We ran HSE06 on N substituting for O (site 1 of 2) in AcCd2BiO6 in R3 (1 in 18) and found that its calculated E_gap (HOMO-LUMO) is 1.785 eV, its total spin magnetic moment of the cell is 1 μ_B and its maximum local spin moment is 0.797 μ_B.
We ran rVV10 on a neutral Mo vacancy (V_Mo) (site 4 of 4) in Mo4S7Te in Cm (cell size N_atoms = 24) and found that its calculated E_gap (HOMO-LUMO) is 0.000 eV.
We ran HSE06 on Rb substituting for Sr in SrGe2O5 in C2/c (1 in 4) and found that its calculated E_gap (HOMO-LUMO) is 2.099 eV, its total spin magnetic moment of the cell is 1 μ_B and its maximum local spin moment is 0.789 μ_B.
We ran HSE06 on a neutral O vacancy in CoPbO6At in P312 (27-atom cell) and found that its calculated E_gap (HOMO-LUMO) is 1.038 eV.
We ran r2SCAN on HgZn2STe2 in P3m1 and found that its calculated E_gap (HOMO-LUMO) is 0.059 eV.
We ran PBEsol on In2Ga5Sb7 in P1 and found that its calculated E_gap (HOMO-LUMO) is 0.028 eV.
When Nb8AsP7 in P1 is calculated with PBEsol, the calculated E_gap (HOMO-LUMO) is 0.017 eV.
We ran PBEsol on a Br dopant on a S site (Br_S) in Ag2HgGeSTe3 in Cm (1/4 substitution) and found that its calculated E_gap (HOMO-LUMO) is 0.000 eV.